Calculated properties

Crystal  Symmetry  Case  Functional  Result
CdZnS<sub>2</sub>  No. 115  -  G0W0 with spin-orbit coupling  calculated electronic band gap 2.85 eV
A-site-ordered perovskite YCu<sub>3</sub>Cr<sub>4</sub>O<sub>12</sub>  -  -  r2SCAN+rVV10  conduction-band effective mass 1.42 mₑ
SrNdAlO4  Cmcm  -  DFT-HSE06  formation energy from the elements -3.23 eV atom⁻¹
tetragonal BaTiN2  P4/nmm  -  DFT-HSE06  atomic volume 15.8 Å³/atom
HgZn<sub>3</sub>Te<sub>4</sub>  No. 31  gap: HSE06, wavelength: 589, thickness: 500  DFT-r2SCAN  calculated Kane energy E<sub>P</sub> of the lowest direct interband transition 7.96 eV
AgCrP<sub>2</sub>Se<sub>6</sub>  No. 5  -  DFT-HSE06  calculated direct band gap 1.58 eV
Sr<sub>12</sub>Co<sub>5</sub>SnSi<sub>12</sub>O<sub>42</sub>  No. 1  -  r2SCAN+U  density ρ 4.08 g/cc; E<sub>hull</sub> (compound itself excluded from the hull) 22 meV/atom
Na2MgGeTe4  I-42m  -  DFT-HSE06  calculated direct band gap 0.95 eV; calculated fundamental gap including spin–orbit effects 0.92 eV
Li<sub>2</sub>GeVO<sub>5</sub>  No. 129  -  r2SCAN+rVV10  density ρ 3.83 g/cc; E<sub>hull</sub> (compound itself excluded from the hull) 18 meV/atom; energy of cohesion 5.29 eV atom⁻¹
K<sub>3</sub>Al<sub>2</sub>As<sub>3</sub>  No. 11  -  r2SCAN+rVV10  density ρ 3.02 g/cc; E<sub>hull</sub> (compound itself excluded from the hull) -69 meV/atom; energy of cohesion 3.15 eV atom⁻¹
Ca<sub>2</sub>PN<sub>3</sub>  No. 64  carbon incorporated on the nitrogen sublattice  r2SCAN, against HSE06's band edges  defect donor level below the conduction band edge 3.25 eV; ionisation energy of the defect's deepest level with respect to the closer band edge 1.09 eV; dopant acceptor level above the VBM 1.09 eV
Y<sub>2</sub>InSe  No. 63  -  r2SCAN+rVV10  atomic volume 25.7 Å³/atom